Calculated properties

Si, substitutional tin paired with interstitial fluorine (Sn_Si–F_i), charge 0, spin 1/2, about Cs symmetry, nucleus: Si with 4 Si at 2.36 Å, 4.45 Å from the atom with the most spin, mean of 3 alike by HSE06 (remark: this charge is never the stable one; probably depends on the cell's size) → spin-up minus spin-down electron count in the atom's Voronoi cell 0.005 electrons, local s-channel spin population (PAW-sphere projection) 0.003 electrons
4H-SiC, chlorine replacing carbon paired with interstitial oxygen (Cl_C–O_i), 4H polytype, charge 0, spin 1/2, on the quasi-cubic site of C, about Cs symmetry, nucleus: Si with 4 C at 1.87 to 1.89 Å, 4.83 Å from the atom with the most spin, mean of 2 alike by DD-PBE0 on HSE06 geometries → spin-up minus spin-down electron count in the atom's Voronoi cell 0.009 electrons
m-HfO2, silicon replacing hafnium paired with an oxygen self-interstitial (Si_Hf–O_i), charge -1, spin 1/2, about C1 symmetry, nucleus: Si with 4 O at 1.63 to 1.66 Å, part of the defect, 3.09 Å from the atom with the most spin by PBEsol on HSE06 geometries (remark: this charge is never the stable one) → spin-up minus spin-down electron count in the atom's Voronoi cell 0.015 electrons
GaN (gallium nitride), fluorine replacing nitrogen paired with a gallium vacancy (F_N–V_Ga), charge +1, spin 1, about Cs symmetry, nucleus: F with 3 Ga at 2.08 to 2.11 Å, part of the defect, 3.6 Å from the atom with the most spin by HSE06 (remark: the ground state is unsure) → spin-up minus spin-down electron count in the atom's Voronoi cell 0.000 electrons, atomic p spin population ρp (PAW sphere) 0.001 electrons